First-principles data

| crystal | system | functional | remark | log10 of the unblocked reaction probability per gas-surface encounter at 300 °C (no blocking by the layer) |
|---|---|---|---|---|
| the reaction Rh(CH2CHCH2)3* → Rh(CH2CHCH2)2* + CH2CHCH2* on Rh(111) precovered with 1.9 CH2CHCH2 per nm² | 1.57 nm² cell | harmonic transition-state theory on rev-vdW-DF2 | this method missed its lab check on clean surfaces' barriers; the barrier may be far too high, as the path may not begin at the reactant's lowest pose; any barrier to entering the layer is left out; DFT didn't follow the whole path; may be too fast, as any rise to the separated fragments isn't counted | 0.0 |
| CH$_3$CH$_2$I* → CH$_2$CH$_2$I* + H* on Ir(111) at a MeCp precoverage of 1.9 nm⁻² | in-plane cell area 1.61 nm² | harmonic transition-state theory on RPBE//rev-vdW-DF2 | any barrier to entering the layer is left out; further bonds break past the saddle | -10.7 |